{"compound": "HfNbV₂S₈", "space_group": "#10", "method": "DFT (r2SCAN)", "remark": "doubtful: the cells may be in different spin or electronic states, so their differences needn't come from the stated change", "average DOS within approximately ±0.4 eV of the Fermi level [states/eV per atom]": 0.594}
{"compound": "Ba5As3H", "space_group": "P63/mcm", "method": "PET-OMAD-S (machine-learned potential)", "formation energy per atom [eV/atom]": -1.01}
{"compound": "ordered Ge₀.₅Si₀.₅C", "space_group": "#156", "method": "DFT (PBE)", "softest optical mode frequency at q = 0 (negative if unstable) [cm⁻¹]": 206.1}
{"compound": "BiSbS₃", "system": "ultrathin sheet", "method": "DFT (LDA)", "remark": "doubtful", "electron affinity [eV]": 5.49}
{"compound": "HgCl2", "system": "sheet, on the lattice of CdCl2", "method": "DFT (LDA)", "ionization potential [eV]": 7.53}
{"compound": "AuGaSe2", "space_group": "P3m1", "method": "PW91", "calculated band gap E_g [eV]": 0.00}
{"compound": "monoclinic NiTi", "method": "SCAN", "average DOS within approximately ±0.2 eV of the Fermi level [states/eV per atom]": 0.458, "mean Fermi speed [10⁵ m/s]": 2.694}
{"compound": "Ag₃In₃SnSb", "space_group": "#6", "system": "(010) plane strained biaxially by +1.2%", "method": "DFT (LDA)", "cell volume per atom [A^3/atom]": 22.7}
{"compound": "CuIn₄AuSn₄", "space_group": "#5", "system": "(001) biaxial strain, ε_∥ = +1.5%, ε_⊥ = 0", "method": "DFT (PBEsol)", "mean in-plane stress σ_∥ (positive = tensile) [GPa]": 1.815}
{"compound": "MoCo₉", "space_group": "#187", "method": "PET-OMat-S (machine-learned potential)", "cell volume per atom [A^3/atom]": 11.4}
{"compound": "ScNbO₄", "space_group": "#65", "system": "applied [001]–[100] shear of +2.25%", "method": "DFT (r2SCAN)", "electron band mass [m_e]": 0.87}
{"compound": "Al₂NP", "space_group": "#156", "method": "AM05", "formation energy per atom [eV/atom]": -0.67}